DFT results

amorphous Si3N4 with 4.3 NH2 and 4.3 NH per nm², carrying the product of N-H* + Ru(C6H6)(chd) → N-Ru(C6H6)(chd·H)*, H2 adsorbed, 1.16 nm² supercell by r2SCAN+rVV10 (remark: one patch of a glass that a learned potential made; the precursor's own reaction is doubtful; the slab has a lower form) -> change in surface dipole moment per simulation cell upon adsorption (positive when its positive end faces outward) 0.00 e Å, ZPE correction to the adsorption energy 0.06 eV, ΔS_ads (harmonic, 250 °C, 1 bar) -77 J/(mol K)
AlN(0001) with 3/4 ML NH2 and 1/4 ML NH3 on the top-layer Al atoms, reaction N-H* + Mo(NtBu)2(NMe2)2 → N-Mo(NtBu)2(NMe2)* + HNMe2 (Mo(NtBu)2(NMe2)2 = bis(tert-butylimido)bis(dimethylamido)molybdenum), 1.00 nm² supercell by r2SCAN+rVV10 (remark: the polar slab has an unscreened field) -> q_Bader of the reacting Mo atom at the transition state 2.26 e
gaseous NiCp2, name: bis(cyclopentadienyl)nickel by ωB97X-D3(BJ) -> Ni–C distance (center to ligand) 2.196 Å, cyclopentadienyl–nickel–cyclopentadienyl angle 180 degrees
amorphous 2:1:1 indium-gallium-zinc oxide, O atom (bonded to 1 In, 1 Ga and 2 Zn at 1.81 to 2.55 Å), undefected host, quenched structure no. 5 by LAK on r2SCAN geometries (remark: such values missed their lab check; a learned potential made the glass) -> ¹⁷O quadrupolar coupling constant C_Q -4.36 MHz
the aqueous cleavage of the Si-Si bond of Si(SiH3)2(OH)-SiH3 (a cluster model of silicon) by HF, 2 further explicit waters, etchant at 1 mol/L, an alternative to the lowest path found, associative path by ωB97M-V/C-PCM//B3LYP-D4 (remark: this method missed its lab check) -> activation free energy at 25 °C (largest rise from the reactants or any earlier minimum) 119.2 kJ/mol
gas-phase dissociative ionization e⁻ + SiMeI2 → SiI2 + CH3⁺ + 2 e⁻ by CCSD(T)//ωB97X-D3(BJ) (remark: not checked against measurements) -> 0 K thermochemical limit for the reaction 11.89 eV
α-cristobalite SiO2(101) with a surface fluorine density of 4.9 nm⁻², etch step (*O)3SiF + H(g) → (*O)2SiHF + *O• (H• breaking the Si-O back bond, from the Si side), 1.63 nm² surface cell by r2SCAN+rVV10 (remark: the saddle may be that of another motion) -> Si-H distance at the transition state (a bond that the reaction forms) 1.46 Å, scissile Si–O bond length in the transition structure 2.83 Å
reaction AlCpCl* → Al(Cp)* + Cl* on Al-terminated RuAl(100) by harmonic transition-state theory on r2SCAN+rVV10//rev-vdW-DF2 (remark: the same calculation in rev-vdW-DF2 missed its lab check on barriers; a lower minimum than the products' lies just after the saddle) -> log10(k_rev/s⁻¹) at 300 °C, per site at unit coverages 13.1
unmodified molybdenum (110), ordered monolayer of the alkyne C20H38 (R-C≡CH → RCC* + ½ H2, R = octadecyl), 3.58 molecules/nm², 1 per cell by rev-vdW-DF2 (remark: this kind of calculation missed its lab check; such tilts were far too large) -> chain tilt with respect to the substrate normal 50 degrees
zircon-type HfSiO4, C substitutional on O by HSE06 hybrid DFT -> zero-phonon line energy E_ZPL for capture of an electron by the defect with charge 0 3.63 eV, structural relaxation energy after a defect of charge 0 captures an electron 1.23 eV, average vibrational quantum for electron capture by a centre of charge 0 71 meV, lower bound on the electron–phonon coupling strength (Huang–Rhys S) for electron capture at defect charge 0 17.4, classical NMP barrier (e⁻ capture, initial charge state 0) 1.17 eV, peak emission energy Eem for electron capture at charge 0 (if radiative) 2.40 eV
Cu in Fm-3m, Ta-Cl pair (Ta on Cu's site and Cl on Cu's site), 108-site supercell by r2SCAN meta-GGA (remark: not checked against measurements; the interaction reaches far, so further shells and periodic images may matter; only an order of magnitude, with no vibrational entropy) -> log₁₀ Keq for the pairing reaction X + Y ⇌ XY at 100 °C (dilute limit, concentrations normalized per host atom) 2.8, log₁₀ Keq for the pairing reaction X + Y ⇌ XY at 400 °C (dilute limit, concentrations normalized per host atom) 2.3
oxygen vacancy in amorphous InGaZnO4 (cooling rate 270 K/ps), n = 24 electron-trap sites, EF = E_CBM by HSE06 (relaxed in HSE06) (remark: a learned potential made the glass; not checked against measurements) -> share of sites most stable in charge state +2 50 %, share of sites most stable in charge state 0 50 %
scission of Si3H8* into SiH3SiHSiH3* and H* on Si-terminated MnP-type RhSi(011) (cell axes ordered b < a < c) by optB88-vdW//rev-vdW-DF2 (remark: not checked against measurements; an adsorbate has partly split) -> reaction energy for separately adsorbed reactants and products -1.18 eV
isolated Cr atom on a suspended pristine 1H-MoTe2 monolayer by rev-vdW-DF2 on r2SCAN+rVV10 geometries (remark: the same calculation in r2SCAN+rVV10 missed its lab check; the top is a crossing of two electronic states) -> energy at the top of the pass-through barrier, relative to the atom far from the sheet 0.16 eV
gas-phase dissociative ionization e⁻ + Cu(nacnac)(CO) → Cu(CO)⁺ + nacnac + 2 e⁻, nacnac: N,N'-dimethyl-2,4-pentanediiminato by r2SCAN-D4//ωB97X-D3(BJ) (remark: not checked against measurements) -> 0 K thermochemical limit for the reaction 11.66 eV
CaF2 in No. 225, Ti interstitial by DD-RSH-CAM (remark: a lower state may be missing; the guest may have taken a host atom's site; a further charge may be stable; this method missed its lab check) -> q_max (stable charge states) 4 e
gas-phase reaction B(NEtMe)3 + NH3 → B(NH2)(NEtMe)2 + HNEtMe by transition-state theory on r2SCAN-D4//PBE0-D3(BJ) (remark: not checked against measurements; the barrier from the reactants' complex may be much higher) -> log10 of the pseudo-first-order rate constant in s⁻¹ at 100 Pa of co-reactant and 200 °C -10.3, log10 of the pseudo-first-order rate constant in s⁻¹ at 100 Pa of co-reactant and 300 °C -8.1, log10 of the pseudo-first-order rate constant in s⁻¹ at 100 Pa of co-reactant and 400 °C -6.5
gas-phase Si(SH)3⁺ production via e⁻ + Si(SH)4 → Si(SH)3⁺ + SH + 2e⁻ by B2GP-PLYP-D3(BJ)//ωB97X-D3(BJ) (remark: not checked against measurements) -> 0 K thermochemical limit for the reaction 10.27 eV
Ta at the symmetric tilt GB in hcp Ru with boundary plane (20-21) and tilt axis [1-210], solute in place of Ru, solute density per area 1.39 nm⁻² by r2SCAN + Landauer transport (remark: this method missed its lab check on pure metals' clean boundaries; may not be converged) -> solute-induced increase in specific grain boundary resistance 0.077 fΩ m², AR 0.543 fΩ m², mean electron reflectance 44.9 %, Landauer conductance per unit cross-sectional area 0.8269 ×10¹⁵ S/m²
a 5-atom Au cluster on monolayer MoS2, lowest form found, unreacted with the surface by r2SCAN+rVV10 (remark: this method missed its lab check) -> average adatom–adatom binding energy per atom of the cluster, isolated-adatom reference (positive = attractive) 1.32 eV, energy required to detach a single atom from the cluster onto the bare surface as an isolated adatom 1.47 eV, excess energy per atom relative to the bulk metal 1.46 eV, cohesive energy per atom of the adsorbed cluster, including its bonding to the surface, vs. free atoms (positive = bound) 2.36 eV, dissociation energy into adsorbed 3-atom and 2-atom clusters 1.51 eV
clean Si(001)-2×1, band of the bend of SiH bonded to C and two Si (mixed with the skeletal bend at C bonded to four Si; C-Si stretch of SiH2 bonded to C and Si; the highest in wavenumber of 3 such; one mode per cell) at the reacting site after the step Si2H6(g) → Si2H5* + H* (at the two atoms of one dimer (bare Si and bare C)), 2.4 nm² cell by r2SCAN+rVV10 (remark: not checked against measurements; this method's intensities are noisy on Si and Ge, and weak ones by twofold or more; the product may have lower forms) -> infrared intensity per cell for polarization perpendicular to the surface 2.4 km/mol
the gas-phase silylation BCl3 + Si2Cl6 → BCl2SiCl3 + SiCl4 by ωB97M-V//ωB97X-D3(BJ) -> transmission coefficient κ (Eckart tunneling, highest TS, 100 °C) 1, transmission coefficient κ (Eckart tunneling, highest TS, 200 °C) 1, transmission coefficient κ (Eckart tunneling, highest TS, 300 °C) 1, transmission coefficient κ (Eckart tunneling, highest TS, 400 °C) 1
aqueous equilibrium [BaF(H2O)7]⁺ + H2O ⇌ [BaF(OH)(H2O)7] + H⁺ by LC-ωPBE-D3(BJ)/SMD//B3LYP-D4 with no outer waters and a literature proton hydration energy (remark: the same calculation in ωB97M-V/SMD missed its lab check; the method's mean absolute error on like measurements is 4.1 log units) -> dissociation constant (pKa, 25 °C) 22.4
fragmentation of surface-bound CH3NH into surface-bound CH3 and NH on the Si-terminated (021) plane of C49-type TiSi2 (a shortest, b longest) by rev-vdW-DF2 (remark: not checked against measurements) -> reaction energy for separately adsorbed reactants and products -0.63 eV